Computed values

| Formula | Symmetry | System | Method | Remark | Result |
|---|---|---|---|---|---|
| CaPtAl | Pbcm | - | rev-vdW-DF2 | - | density of states N(E) averaged over approximately EF ± 0.4 eV 0.466 states/eV per atom |
| (110)-oriented Ta3W4Cr surface | P4/mmm | t_film = 11.1 Å | r²SCAN | - | density of states N(E) averaged over approximately EF ± 0.2 eV 0.680 states/eV per atom |
| Sr4Cu4BiSb3 | Imm2 | - | r²SCAN | - | atomic volume 26.5 Å³ per atom |
| GeSb3Se6 | P1 | In substituting for Sb (site 2 of 3), 1 in 9 | LDA | doubtful: the cells may differ in a second way, such as a distortion that only some of them made, so their differences needn't come from the stated change | density of states N(E) averaged over approximately EF ± 0.4 eV 0.325 states/eV per atom |